First-principles data

P_Si + H near the 4H-SiC/SiO₂ interface (polar faces), 3.2 Å from the SiO₂/4H-SiC(0001) Si-face interface (interface 1), on the 4H-SiC side | HSE06 (remark: one site in one model; the passivant doesn't stay bonded at the defect; not checked against measurements) | binding energy (positive if bound) relative to interstitial H 7.0 Å into the 4H-SiC (Fermi level at the VBM of 4H-SiC): -0.31 eV